Computed values

The 99Ru Mössbauer spectrum of Sc2Ru5Si3 in Cmc21 was studied in r2SCAN, where its average Mössbauer isomer shift (IS) referenced to ruthenium metal equals -0.27 mm/s. The 99Ru Mössbauer spectrum of TaRu5Ga4 in P4/mmm was studied in r2SCAN, where its average Mössbauer isomer shift (IS) referenced to ruthenium metal equals -0.48 mm/s. Recoil-free γ-ray resonance absorption by ruthenium-99 in Sc-Mo-Ru compound Sc3MoRu4 in R-3m, No. 166 was studied in r2SCAN, where its average Mössbauer isomer shift (IS) referenced to ruthenium metal equals -0.06 mm/s. The 99Ru Mössbauer spectrum of Nb2Ru3Pd3 in Pmmm was studied in r2SCAN, where its average Mössbauer isomer shift (IS) referenced to ruthenium metal equals -0.10 mm/s. Recoil-free γ-ray resonance absorption by ruthenium-99 in ruthenium molybdenum selenide (RuMo2Se4) in P-1, No. 2 was studied in r2SCAN, where its average Mössbauer isomer shift (IS) referenced to ruthenium metal equals -0.39 mm/s. Recoil-free γ-ray resonance absorption by ruthenium-99 in Y-Sc-Ru compound YSc4Ru5 in P4/mmm, No. 123 was studied in r2SCAN, where its average Mössbauer isomer shift (IS) referenced to ruthenium metal equals -0.13 mm/s. Within r2SCAN, recoil-free γ-ray resonance absorption by ruthenium-99 in Ti-Fe-Ru compound Ti5FeRu4 in P4/mmm, No. 123 is found to have an average Mössbauer isomer shift (IS) referenced to ruthenium metal of 0.05 mm/s. Recoil-free γ-ray resonance absorption by ruthenium-99 in Zr-Nb-Ru compound ZrNb3Ru4 in Pmmm, No. 47 was studied in r2SCAN, where its average Mössbauer isomer shift (IS) referenced to ruthenium metal equals 0.01 mm/s. Within r2SCAN, recoil-free γ-ray resonance absorption by ruthenium-99 in La-Ru compound La7Ru3 in Pnma, No. 62 is found to have an average Mössbauer isomer shift (IS) referenced to ruthenium metal of 0.15 mm/s. Within r2SCAN, recoil-free γ-ray resonance absorption by ruthenium-99 in Sc-Ru-Ag compound Sc4Ru3Ag in P4/mmm, No. 123 is found to have an average Mössbauer isomer shift (IS) referenced to ruthenium metal of -0.09 mm/s. Within r2SCAN, recoil-free γ-ray resonance absorption by ruthenium-99 in zirconium niobium ruthenium silicide (Zr2NbRu5Si2) in P4/mbm, No. 127 is found to have an average Mössbauer isomer shift (IS) referenced to ruthenium metal of -0.21 mm/s. Recoil-free γ-ray resonance absorption by ruthenium-99 in Sc-Zr-Ru compound ScZr2Ru3 in P4/mmm, No. 123 was studied in r2SCAN, where its average Mössbauer isomer shift (IS) referenced to ruthenium metal equals -0.07 mm/s.